Simulation summary

Calculations on zirconium aluminum nitride (ZrAlN2) (space group I4_1/amd, no. 141) (in the unit cell of NbAlN2) with r2SCAN yield a mean nearest-neighbour distance of 1.983 Å and an average of the 6 shortest interatomic distances from the Zr site of 2.194 Å. Calculations on strontium tin carbide (SrSnC) (space group P4/nmm, no. 129) (in the unit cell of SrSnN) with r2SCAN yield a mean nearest-neighbour distance of 2.192 Å and a mean first-shell distance at the C site of 2.006 Å. With r2SCAN, we obtain for tantalum tetratelluride (TaTe4) (space group P4/mcc, no. 124) (+3.38% shear deformation between [110] and [001]) a mean nearest-neighbour distance of 2.882 Å, a shortest bond length from Ta to its first coordination sphere of 2.881 Å and a longest Ta–neighbour distance in the first coordination sphere of 2.901 Å. With r2SCAN, we obtain for In3AlAs2Sb2 (space group Pmm2, no. 25) (uniaxial strain ∥ [010]: +3%, transverse dimensions constant) a mean nearest-neighbour distance of 2.688 Å, a shortest bond length from Sb to its first coordination sphere of 2.709 Å and a longest Sb–neighbour distance in the first coordination sphere of 2.826 Å. Calculations on cadmium zinc oxide (CdZn3O4) (space group R-3m, no. 166) (in the unit cell of MgZn3O4) with r2SCAN yield a mean nearest-neighbour distance of 2.106 Å and an average of the 6 shortest interatomic distances from the Cd site of 2.266 Å. With PBEsol, we obtain for the Hf-Ti-Nb-Cu compound HfTiNbCu (space group P4mm, no. 99) (in the unit cell of HfTiNbAu) a mean nearest-neighbour distance of 2.814 Å and an average of the 14 shortest interatomic distances from the Cu site of 3.032 Å. Calculations on lead tungstate (PbWO4) (space group I4_1/a, no. 88) (in the unit cell of CaWO4) with HSE06 yield a mean nearest-neighbour distance of 1.890 Å and an average of the 8 shortest interatomic distances from the Pb site of 2.493 Å. Calculations on iridium aluminum germanide (Ir5Al4Ge) (space group P4/mmm, no. 123) (uniaxial strain ∥ [110]: +2%, transverse dimensions constant) with PBEsol yield a mean nearest-neighbour distance of 2.597 Å, a shortest bond length from Al to its first coordination sphere of 2.577 Å and a longest Al–neighbour distance in the first coordination sphere of 3.265 Å. With r2SCAN, we obtain for NiS2 (space group Pa-3) (on the lattice of AgS2) a mean nearest-neighbour distance of 2.284 Å and an average of the 6 shortest interatomic distances from the Ni site of 2.632 Å. With r2SCAN, we obtain for barium diselenide (BaSe2) (space group I4/mcm, no. 140) (in the unit cell of CaSe2) a mean nearest-neighbour distance of 2.573 Å and an average of the 8 shortest interatomic distances from the Ba site of 3.095 Å. Calculations on TaRhSn (space group F-43m) (+4.5% biaxial strain in the (001) plane, other dimensions held) with r2SCAN yield a mean nearest-neighbour distance of 2.749 Å, a shortest bond length from Rh to its first coordination sphere of 2.749 Å and a longest Rh–neighbour distance in the first coordination sphere of 2.749 Å. With r2SCAN, we obtain for Ti2N2S (space group I4/mmm, no. 139) (in the unit cell of Hf2N2S) a mean nearest-neighbour distance of 2.179 Å and an average of the 5 shortest interatomic distances from the Ti site of 2.179 Å. With PBEsol, we obtain for Ba5Se4Te (space group Immm) (on the lattice of Pb5Se4Te) a mean nearest-neighbour distance of 3.056 Å and an average of the 6 shortest interatomic distances from the Ba site of 3.088 Å. With r2SCAN, we obtain for Sr3BrCl5 (space group Amm2, no. 38) (in the unit cell of Ba3BrCl5) a mean nearest-neighbour distance of 3.011 Å and an average of the 9 shortest interatomic distances from the Sr site of 3.302 Å. Calculations on the Nb-Ni compound Nb5Ni (space group Cmmm, no. 65) (+2% equibiaxial strain in (001), other strain components zero) with r2SCAN yield a mean nearest-neighbour distance of 2.760 Å, a shortest bond length from Ni to its first coordination sphere of 2.758 Å and a longest Ni–neighbour distance in the first coordination sphere of 3.303 Å. Calculations on Ba2PBr (space group R-3m) (on the lattice of Ba2PCl) with PBEsol yield a mean nearest-neighbour distance of 3.187 Å and an average of the 6 shortest interatomic distances from the Br site of 3.377 Å.